r2SCAN+rVV10 predicts that Si(111), with one H on each top Si atom, after replacing 0.9 H per nm² by F (1.15 nm² cell) (remark: this method missed its lab check on level shifts) has an E<sub>vac</sub>(modified) − E<sub>vac</sub>(unmodified), each relative to the potential deep in the slab of 0.20 eV.

HSE06//r2SCAN+rVV10 gives amorphous HfO<sub>2</sub>, initial OH coverage 6.7 nm⁻², adsorbed HF amount 0.8 nm⁻² (1.20 nm² cell) (remark: a rebuilt layer, which a real surface needn't reach; one patch of a glass that a learned potential made) an E<sub>vac</sub>(modified) − E<sub>vac</sub>(unmodified), each relative to the potential deep in the slab of -0.17 eV.

rev-vdW-DF2//r2SCAN+rVV10 predicts that initially bare β-Si3N4(10-10), after replacing 0.8 N per nm² by 3 F each (1.32 nm² cell) (remark: a rebuilt layer, which a real surface needn't reach) has an E<sub>vac</sub>(modified) − E<sub>vac</sub>(unmodified), each relative to the potential deep in the slab of 0.17 eV.

rev-vdW-DF2//r2SCAN+rVV10 gives hydroxylated anatase TiO<sub>2</sub> (001) (4.7 terminal OH nm⁻²) loaded with 3.1 HF nm⁻² (1.28 nm² cell) an E<sub>vac</sub>(modified) − E<sub>vac</sub>(unmodified), each relative to the potential deep in the slab of -0.11 eV.

RPBE//r2SCAN+rVV10 gives F-bearing a-SiO<sub>2</sub> + 1.4 HF(ads)/nm² in a rearranged geometry (1.45 nm² cell) (remark: a rebuilt layer, which a real surface needn't reach; one patch of a glass that a learned potential made) an E<sub>vac</sub>(modified) − E<sub>vac</sub>(unmodified), each relative to the potential deep in the slab of -0.06 eV.

RPBE//r2SCAN+rVV10 predicts that fluorinated α-Al2O3(0001), with 15.3 bridging F per nm², after adsorbing 2.9 HF per nm² (1.37 nm² cell) (remark: a rebuilt layer, which a real surface needn't reach) has an E<sub>vac</sub>(modified) − E<sub>vac</sub>(unmodified), each relative to the potential deep in the slab of -0.27 eV.